Q: What does TASK give for Ag2CdSiS4 in I-42m?
A: The theoretical offset of the lowest direct gap above the band gap from the TASK meta-GGA is 0.14 eV.